Computed values

Within r²SCAN, an In atom (neighbours O at 2.09, 2.13, 2.20, 2.25, 2.30 and 2.44 Å; nearest metal Zn at 2.88 Å; 3.87 Å from the defect) at an O vacancy (charge +1; the missing O was bonded to 1 In and 3 Zn; nearest metals In at 2.1 Å, Zn at 2.1 Å, Zn at 2.4 Å, Zn at 3.0 Å and Zn at 3.1 Å) in low-density a-InGaZnO4 model with ρ = 4.75 g·cm⁻³ (remark: a learned potential made the glass; it may ionize in a larger cell; this form is never the stable one in HSE06) is found to have a s-like net spin within the atom's PAW radius of 0.005 electrons, a l = 1 projected spin population in the atom's PAW augmentation sphere of -0.001 electrons and an atomic d spin population ρ_d within the PAW radius of 0.000 electrons. Within LAK on r²SCAN geometries, a Ga atom (neighbours O at 1.78, 1.80 and 1.86 Å; nearest metal Ga at 2.97 Å; 1.76 Å from the defect) at an O vacancy (charge +1; the missing O was bonded to 1 In and 3 Ga; nearest metals Ga at 1.6 Å, Ga at 1.8 Å, Ga at 2.3 Å, In at 2.4 Å and Ga at 3.2 Å) in a-In–Ga–Zn–O with cation ratio In:Ga:Zn = 1:3:2 (remark: a learned potential made the glass; this form is never the stable one in HSE06) is found to have a s-like net spin within the atom's PAW radius of 0.031 electrons, a l = 1 projected spin population in the atom's PAW augmentation sphere of 0.064 electrons and an atomic d spin population ρ_d within the PAW radius of 0.018 electrons. An O atom (neighbours Ga at 1.87 Å (which has 3 O), Zn at 2.04 Å (4 O), Zn at 2.04 Å (4 O), Zn at 2.14 Å (4 O); 3.43 Å from the defect) at an O vacancy (charge +1; the missing O was bonded to 1 Ga and 3 Zn; nearest metals Ga at 1.7 Å, Zn at 1.8 Å, Zn at 2.8 Å, Zn at 2.8 Å and Zn at 3.1 Å) in amorphous Ga-Zn oxide (Ga:Zn = 1:5) was studied in HSE06 on r²SCAN geometries (remark: a learned potential made the glass; this form is never the stable one in HSE06), where its s-like net spin within the atom's PAW radius equals 0.005 electrons and its l = 1 projected spin population in the atom's PAW augmentation sphere equals 0.051 electrons. Within r²SCAN, an H atom (neighbours Ga at 1.63 Å (which has 3 O), In at 2.06 Å (5 O); nearest O at 2.64 and 2.65 Å) at an O vacancy holding one H (charge 0; as H on metal; the missing O was bonded to 2 In and 1 Ga; nearest metals Ga at 1.8 Å, In at 2.2 Å, In at 2.3 Å, Ga at 3.0 Å and Ga at 3.4 Å) in amorphous In-Ga mixed oxide with a molar In-to-Ga ratio of 1:2 (remark: a learned potential made the glass; this form is never the stable one in HSE06) is found to have a s-like net spin within the atom's PAW radius of 0.015 electrons. An In atom (neighbours O at 2.08, 2.09, 2.11, 2.24 and 2.28 Å; nearest metal Zn at 3.07 Å; 4.08 Å from the defect) at interstitial H (charge 0; as H on metal; nearest metals Zn at 1.6 Å, Zn at 2.1 Å, Zn at 2.8 Å, Zn at 3.2 Å and In at 3.3 Å) in amorphous In-Ga-Zn oxide (In:Ga:Zn = 1:1:2) was studied in r²SCAN (remark: a learned potential made the glass; the structure isn't a minimum in HSE06; this form is never the stable one in HSE06), where its s-like net spin within the atom's PAW radius equals -0.001 electrons, its l = 1 projected spin population in the atom's PAW augmentation sphere equals 0.000 electrons and its atomic d spin population ρ_d within the PAW radius equals 0.001 electrons. An In atom (neighbours O at 2.05, 2.12, 2.15 and 2.24 Å; nearest metal Ga at 3.06 Å; 1.89 Å from the defect) with the most spin in its sphere at an O vacancy (charge +1; the missing O was bonded to 4 In; nearest metals In at 1.9 Å, In at 2.1 Å, In at 2.3 Å, In at 2.5 Å and Ga at 3.4 Å) in amorphous In-Ga mixed oxide with a molar In-to-Ga ratio of 2:1 was studied in r²SCAN (remark: a learned potential made the glass; it may ionize in a larger cell; this form is never the stable one in HSE06), where its s-like net spin within the atom's PAW radius equals 0.048 electrons, its l = 1 projected spin population in the atom's PAW augmentation sphere equals 0.025 electrons and its atomic d spin population ρ_d within the PAW radius equals 0.006 electrons. Within LAK on r²SCAN geometries, a Ga atom (neighbours O at 1.80, 1.83, 1.85 and 1.90 Å; nearest metal Ga at 2.78 Å; 4.29 Å from the defect) at an O vacancy (charge +1; the missing O was bonded to 2 Ga; nearest metals Ga at 1.9 Å, Ga at 2.9 Å, Ga at 3.1 Å, Ga at 3.4 Å and Ga at 3.5 Å) in amorphous Ga2O3 (remark: a learned potential made the glass; this form is never the stable one in HSE06) is found to have a s-like net spin within the atom's PAW radius of 0.001 electrons, a l = 1 projected spin population in the atom's PAW augmentation sphere of 0.001 electrons and an atomic d spin population ρ_d within the PAW radius of 0.000 electrons. Within HSE06 on r²SCAN geometries, an In atom (neighbours O at 2.10, 2.14, 2.16, 2.16, 2.17 and 2.34 Å; nearest metal Ga at 2.95 Å; 4.62 Å from the defect) at an O vacancy (charge +1; the missing O was bonded to 3 Ga; nearest metals Ga at 1.5 Å, Ga at 2.4 Å, Ga at 2.7 Å, Ga at 2.8 Å and Ga at 3.1 Å) in amorphous In-Ga mixed oxide with a molar In-to-Ga ratio of 1:5 (remark: a learned potential made the glass; it may ionize in a larger cell; this form is never the stable one in HSE06) is found to have a s-like net spin within the atom's PAW radius of 0.011 electrons, a l = 1 projected spin population in the atom's PAW augmentation sphere of 0.004 electrons and an atomic d spin population ρ_d within the PAW radius of 0.001 electrons. An O atom (neighbours Ga at 1.84 Å (which has 5 O), Zn at 1.93 Å (4 O), In at 2.12 Å (6 O); 2.38 Å from the defect) at interstitial H (charge 0; as H on metal; nearest metals Zn at 1.7 Å, Zn at 1.9 Å, In at 2.7 Å, Ga at 3.1 Å and In at 3.3 Å) in a-In–Ga–Zn–O with cation ratio In:Ga:Zn = 3:1:2 was studied in HSE06 on r²SCAN geometries (remark: a learned potential made the glass; the structure isn't a minimum in HSE06; this form is never the stable one in HSE06), where its s-like net spin within the atom's PAW radius equals 0.003 electrons and its l = 1 projected spin population in the atom's PAW augmentation sphere equals 0.088 electrons. An O atom (neighbours Zn at 1.94 Å (which has 4 O), Zn at 1.98 Å (4 O), Zn at 2.08 Å (4 O), In at 2.13 Å (3 O); 4.25 Å from the defect) at an O vacancy holding one H (charge 0; as H on metal; the missing O was bonded to 2 In and 2 Zn; nearest metals Zn at 2.0 Å, In at 2.1 Å, In at 2.4 Å, Zn at 3.0 Å and Zn at 3.1 Å) in amorphous In-Zn mixed oxide with a molar In-to-Zn ratio of 1:3 was studied in HSE06 on r²SCAN geometries (remark: a learned potential made the glass; this form is never the stable one in HSE06), where its s-like net spin within the atom's PAW radius equals 0.005 electrons and its l = 1 projected spin population in the atom's PAW augmentation sphere equals 0.061 electrons.